Relaxed structures from a DFT study of an ordered monolayer of the carboxylic acid C3H6O2 (R-COOH → RCOO* + ½ H2, R = ethyl) on bare Rh(111)

They can include metastable forms, forms that only their symmetry keeps from distorting, and reference structures, such as a clean host or a free molecule. Many lattices were held, and may come from another functional. Learned potentials proposed many of the starting structures, and made any amorphous part.

A slab (3 C, 5 H, 2 O and 12 Rh atoms), relaxed in rev-vdW-DF2 with the first 6 atoms held:
22
Lattice="0 4.6394 0 -4.0178 -2.3197 0 0 0 30" pbc="T T F"
Rh -1.339 -0.773 1
Rh -2.679 1.546 1
Rh 0 1.546 1
Rh -2.679 -1.547 3.187
Rh -1.339 0.773 3.187
Rh 0 3.093 3.187
Rh -2.685 0.002 5.38
Rh -4.007 2.322 5.379
Rh -1.336 2.322 5.353
Rh -1.335 3.862 7.477
Rh -2.671 1.538 7.577
Rh 0 1.54 7.579
O -2.477 1.597 9.645
O -0.201 1.595 9.646
C -1.34 1.681 10.218
H -2.234 -0.686 11.372
H -0.45 3.952 11.355
C -1.34 2.004 11.694
C -1.338 3.526 11.848
H -2.237 1.568 12.158
H -0.446 1.565 12.16
H -1.327 3.809 12.912

A slab (3 C, 5 H, 2 O and 12 Rh atoms), relaxed in rev-vdW-DF2 with the first 6 atoms held:
22
Lattice="0 4.6394 0 -4.0178 -2.3197 0 0 0 30" pbc="T T F"
Rh -1.339 -0.773 1
Rh -2.679 1.546 1
Rh 0 1.546 1
Rh -2.679 -1.547 3.187
Rh -1.339 0.773 3.187
Rh 0 3.093 3.187
Rh -2.675 -0.011 5.38
Rh -4.012 2.316 5.353
Rh -1.329 2.324 5.38
Rh -2.676 1.545 7.476
Rh -1.338 -0.77 7.584
Rh -0.004 1.542 7.576
O -0.05 1.351 9.639
O -1.185 -0.622 9.659
C -0.534 0.32 10.218
C -0.235 0.198 11.698
H -3.27 2.012 11.746
H -0.079 1.211 12.092
H -1.42 3.067 12.078
C -1.263 -0.575 12.508
H -2.232 -0.055 12.514
H -0.929 3.953 13.552

A slab (6 C, 10 H, 4 O and 28 Rh atoms), relaxed in rev-vdW-DF2 with the first 14 atoms held:
48
Lattice="-6.6964 -6.9591 0 4.0178 -2.3197 0 0 0 30" pbc="T T F"
Rh -2.678 -7.732 1
Rh -4.018 -5.413 1
Rh -1.339 -5.413 1
Rh -2.679 -3.093 1
Rh 0 -3.093 1
Rh 2.679 -3.093 1
Rh 1.339 -0.773 1
Rh -5.357 -6.186 3.187
Rh -2.678 -6.186 3.187
Rh 0 -6.186 3.187
Rh -1.339 -3.866 3.187
Rh 1.339 -3.866 3.187
Rh 0 -1.546 3.187
Rh 2.679 -1.546 3.187
Rh -2.679 -4.636 5.346
Rh -6.691 -6.961 5.381
Rh -4.02 -6.967 5.36
Rh -1.347 -6.966 5.355
Rh 0.012 -4.64 5.381
Rh -1.337 -2.318 5.362
Rh 1.334 -2.322 5.383
Rh -4.016 -5.397 7.49
Rh -1.341 -5.442 7.484
Rh 2.678 -3.102 7.486
Rh -5.35 -7.733 7.581
Rh -2.678 -7.719 7.582
Rh -2.677 -3.112 7.585
Rh -0.006 -3.098 7.586
O -5.145 -7.777 9.646
O -2.868 -7.691 9.651
O -2.478 -3.309 9.657
O -0.204 -3.19 9.653
C -4.006 -7.809 10.223
C -1.333 -3.365 10.225
H -0.499 -5.749 11.213
H -2.273 -5.686 11.289
H 1.766 -3.104 11.385
H -0.47 -0.816 11.375
C -4 -8.118 11.701
C -1.309 -3.774 11.68
C -1.351 -5.309 11.754
C 2.667 -2.688 11.863
H -0.393 -3.382 12.146
H -4.883 -7.657 12.17
H -3.09 -7.698 12.154
H -2.183 -3.339 12.189
H -1.32 -5.644 12.803
H 2.67 -2.967 12.928

A slab (6 C, 10 H, 4 O and 28 Rh atoms), relaxed in rev-vdW-DF2 with the first 14 atoms held:
48
Lattice="-1.3393 6.9591 0 -5.3571 -4.6394 0 0 0 30" pbc="T T F"
Rh -5.357 -3.093 1
Rh -4.018 -0.773 1
Rh -1.339 -0.773 1
Rh -5.357 1.546 1
Rh -2.679 1.546 1
Rh -4.018 3.866 1
Rh -1.339 3.866 1
Rh -5.357 -1.546 3.187
Rh -2.679 -1.546 3.187
Rh -4.018 0.773 3.187
Rh -1.339 0.773 3.187
Rh -5.357 3.093 3.187
Rh -2.679 3.093 3.187
Rh -1.339 5.413 3.187
Rh -4.021 2.312 5.33
Rh -4.019 -2.32 5.359
Rh -5.361 -0.01 5.38
Rh -2.682 -0.013 5.39
Rh -0.011 0.007 5.378
Rh -1.331 2.322 5.384
Rh -2.677 4.641 5.351
Rh -2.696 1.546 7.501
Rh -5.333 1.558 7.497
Rh -4.017 3.838 7.475
Rh -5.343 -3.089 7.573
Rh -4.021 -0.773 7.599
Rh -1.337 -0.765 7.567
Rh -1.368 3.878 7.576
O -5.174 -2.987 9.632
O -1.255 -0.899 9.633
O -1.665 3.986 9.643
O -4.136 -0.961 9.675
C -4.684 -1.971 10.231
C -2.193 5.001 10.215
H -3.88 3.339 11.632
C -4.769 -1.96 11.745
C -2.381 4.918 11.715
H -0.879 1.084 11.915
H -2.236 2.748 11.868
H -1.703 -1.216 12.014
H -5.438 -1.123 12
H -3.783 -1.674 12.139
C -2.929 3.553 12.141
H -5.911 2.868 12.158
H -1.403 5.114 12.19
C -5.271 -3.265 12.353
H -3.101 3.522 13.229
H -5.388 -3.162 13.443

A slab (6 C, 10 H, 4 O and 28 Rh atoms), relaxed in rev-vdW-DF2 with the first 14 atoms held:
48
Lattice="-6.6964 -6.9591 0 4.0178 -2.3197 0 0 0 30" pbc="T T F"
Rh -2.678 -7.732 1
Rh -4.018 -5.413 1
Rh -1.339 -5.413 1
Rh -2.679 -3.093 1
Rh 0 -3.093 1
Rh 2.679 -3.093 1
Rh 1.339 -0.773 1
Rh -5.357 -6.186 3.187
Rh -2.678 -6.186 3.187
Rh 0 -6.186 3.187
Rh -1.339 -3.866 3.187
Rh 1.339 -3.866 3.187
Rh 0 -1.546 3.187
Rh 2.679 -1.546 3.187
Rh -2.682 -4.638 5.321
Rh 0 -4.624 5.349
Rh -4.025 -6.97 5.358
Rh -1.352 -6.968 5.353
Rh -1.334 -2.308 5.353
Rh 1.346 -2.319 5.417
Rh 0.002 -0.004 5.422
Rh -4.006 -5.375 7.483
Rh -1.343 -5.41 7.496
Rh -2.705 -3.123 7.475
Rh -5.329 -7.718 7.585
Rh -2.666 -7.7 7.583
Rh -0.017 -3.119 7.565
Rh 2.681 -3.122 7.588
O -5.106 -7.582 9.648
O -2.833 -7.439 9.646
O -0.31 -3.122 9.617
O 2.633 -3.433 9.651
C -3.979 -7.384 10.212
C -1.014 -2.214 10.181
H 0.493 -5.376 10.771
H -2.415 -4.449 10.895
C -2.737 -3.518 11.388
C -1.547 -2.553 11.555
C -4.01 -7.007 11.679
H -4.696 -6.145 11.764
H -3.002 -6.676 11.971
H 2.148 -3.952 12.056
H -0.749 -3.031 12.145
H 1.227 -1.562 12.243
H -3.165 -3.77 12.371
H 2.923 -2.03 12.538
C -4.487 -8.153 12.573
H -4.57 -7.818 13.618

A slab (3 C, 5 H, 2 O and 16 Rh atoms), relaxed in rev-vdW-DF2 with the first 8 atoms held:
26
Lattice="-2.6785 -4.6394 0 4.0178 -2.3197 0 0 0 30" pbc="T T F"
Rh 1.339 -5.413 1
Rh 0 -3.093 1
Rh 2.679 -3.093 1
Rh 1.339 -0.773 1
Rh -1.339 -3.866 3.187
Rh 1.339 -3.866 3.187
Rh 0 -1.547 3.187
Rh 2.679 -1.547 3.187
Rh -0.001 -4.634 5.361
Rh -1.336 -2.322 5.361
Rh 1.346 -2.331 5.387
Rh 4.014 -2.324 5.354
Rh -1.32 -5.403 7.496
Rh 1.33 -5.425 7.489
Rh 0 -3.098 7.578
Rh 2.695 -3.094 7.575
O 2.811 -3.261 9.647
O -0.22 -2.995 9.652
C -0.81 -2.013 10.22
H 0.769 -4.916 11.226
H -2.23 -4.049 11.367
C -1.153 -2.177 11.683
C 1.601 -5.37 11.789
H 2.69 -3.502 12.118
H -0.308 -2.656 12.202
H 1.296 -5.483 12.841

A slab (3 C, 5 H, 2 O and 16 Rh atoms), relaxed in rev-vdW-DF2 with the first 8 atoms held:
26
Lattice="2.6785 4.6394 0 -5.3571 0 0 0 0 30" pbc="T T F"
Rh -2.679 1.546 1
Rh 0 1.546 1
Rh -1.339 3.866 1
Rh 1.339 3.866 1
Rh -4.018 0.773 3.187
Rh -1.339 0.773 3.187
Rh -2.679 3.093 3.187
Rh 0 3.093 3.187
Rh -1.339 2.322 5.396
Rh 1.329 2.315 5.361
Rh -0.008 4.636 5.359
Rh 2.672 4.635 5.369
Rh -2.674 1.55 7.499
Rh 1.328 3.857 7.496
Rh 0.003 1.541 7.595
Rh -1.337 3.871 7.591
O -0.02 1.301 9.659
O -1.457 4.028 9.66
C -4.857 0.281 10.227
H 0.94 3.726 11.194
H -3.056 2.599 11.403
C -5.187 0.051 11.684
C 1.847 3.526 11.788
H -0.253 0.978 12.099
H -1.581 4.445 12.226
H 1.551 3.365 12.836

A slab (3 C, 5 H, 2 O and 16 Rh atoms), relaxed in rev-vdW-DF2 with the first 8 atoms held:
26
Lattice="2.6785 4.6394 0 -5.3571 0 0 0 0 30" pbc="T T F"
Rh -2.679 1.546 1
Rh 0 1.546 1
Rh -1.339 3.866 1
Rh 1.339 3.866 1
Rh -4.018 0.773 3.187
Rh -1.339 0.773 3.187
Rh -2.679 3.093 3.187
Rh 0 3.093 3.187
Rh -4.015 2.321 5.395
Rh -1.346 2.316 5.36
Rh -0.005 4.637 5.37
Rh 2.672 4.635 5.36
Rh 0.006 1.551 7.497
Rh -1.351 3.862 7.497
Rh -2.674 1.546 7.598
Rh 1.336 3.872 7.587
O -2.584 1.368 9.67
O 1.199 4.015 9.65
C -2.067 0.346 10.237
C -2.168 0.284 11.748
H 0.527 2.757 11.939
H -3.232 0.438 11.998
H -1.64 1.17 12.145
H -3.239 3.503 12.128
C 1.05 3.632 12.355
H 0.916 3.636 13.447
